We ran optB88-vdW//rev-vdW-DF2 on the elementary step SiH₃* → SiH₂* + H* at the Si/Ti-terminated (0001) surface of Ti₅Si₃ (remark: the same calculation in rev-vdW-DF2 missed its lab check; the program warned about an electronic state) and found that its transition-state energy relative to the adsorbed reactant is 0.58 eV.
When Ti(cyclo[CCHCHCHCH])Cl3 adsorbed on Si-terminated TiSi(210) (axes b < c < a) is calculated with RPBE//rev-vdW-DF2 (remark: the same calculation in rev-vdW-DF2 missed its lab check; a bond is so stretched that an adsorbate may be little more than its pieces), the energy of formation from Ti(s), CH₄(g), HCl(g) and H₂(g) is 2.15 eV.
We ran rev-vdW-DF2 on the elementary step CH₃NHC* + * → CH₃NC* + H* on Ni(111) (remark: this method missed its lab check) and found that its transition-state energy relative to the adsorbed reactant is 1.30 eV.
We ran CCSD(T)//ωB97X-D3(BJ) on the gas-phase dissociative electron attachment e⁻ + ZrEtCl → ZrEt⁻ + Cl (remark: not checked against measurements; a ground state's spin is unsure) and found that its thermodynamic energy threshold E_thr at 0 K is 4.53 eV.
When ZrB₂ [P6/mmm, hexagonal] (AlB₂-type, (112̄2)[112̄3̄] shear, other stress components relaxed) is calculated with r2SCAN meta-GGA, the volumetric strain at a shear strain of 1.4% is -0.1 %, the volumetric strain at a shear strain of 3.5% is -0.1 %, the volumetric strain at a shear strain of 7% is -0.2 %, the volumetric strain at a shear strain of 10.5% is -0.1 %, the volumetric strain at a shear strain of 14% is 0.0 % and the volumetric strain at a shear strain of 17.5% is 0.3 %.
When a Zn atom (bonded to 4 O at 1.92 to 2.05 Å) in non-crystalline In-Zn oxide of metal composition In:Zn = 1:2 (no defects, quench #2) is calculated with HSE06 on r²SCAN geometries (remark: such values missed their lab check; a learned potential made the glass), the ⁶⁷Zn C_Q is 29.2 MHz.
We ran r²SCAN+rVV10 on a polar o-phase (Pca21) ZrO₂ (111) film with 5 layers of metal ions and vacuum on both sides (polar c axis, 2 O replaced with F (2 F per O) on each face of a 46 Å² surface cell) (remark: not checked against measurements; it may have no barrier to the lower form; only metastable) and found that its mean M–(μ_3-O) bond distance on the face with positive bound charge is 2.13 angstrom, its average Bader charge of O_3c on the P+ surface is -1.33 e, its mean M–(μ_4-O) bond distance on the face with positive bound charge is 2.22 angstrom and its average Bader charge of O_4c on the P+ surface is -1.36 e.
When a hafnium-for-germanium substitution (Hf_Ge) in argutite (GeO₂) (1 × 10²⁰ neutral defects per cubic centimeter) is calculated with PBEsol (partly with r²SCAN force constants) + T-matrix and Boltzmann transport (remark: the same calculation in r2SCAN missed its lab check), the in-plane (⊥ c) lattice thermal conductivity at room temperature is 27.3 W/m·K and the c-axis lattice thermal conductivity κL at room temperature is 43.2 W/m·K.
We ran ωB97X-D3(BJ) on gaseous Ru(CO)3(tBu-dad)⁻ (doublet, anion of: tricarbonyl(1,4-di-tert-butyl-1,4-diazabutadiene)ruthenium) and found that its energy of zero-point vibrations is 8.560 eV.
We ran r²SCAN on r²SCAN+rVV10 geometries on a C atom (bonded to 2 H and 2 C) of intact adsorbed CpH on clean (110) surface of NiAl (θ = 1.08 nm⁻²) and found that its ground-state Bader charge of C is -0.05 e, its Bader atomic charge q(C) in the core-hole final state, hole charge counted is -1.10 e and its extra electrons in the adsorbate's Bader volumes with the core hole relative to the ground state (overestimate of charge transfer) is 0.72.
When gaseous ZrCl(OMe) (name: chloro(methoxo)zirconium) is calculated with ωB97M-V//ωB97X-D3(BJ) (remark: not checked against measurements; a ground state's spin is unsure), the IE_ad is 6.40 eV, the vertical first electron affinity is 0.95 eV and the adiabatic EA is 1.12 eV.
We ran HSE06-D3//r²SCAN+rVV10 on F2 adsorbed on a free monolayer of MoS2 (coverage 0.72 per nm², intact) (remark: not checked against measurements; at best metastable, as a reacted form is lower in r2SCAN+rVV10) and found that its adsorption energy, negative when adsorption is favourable is -0.07 eV.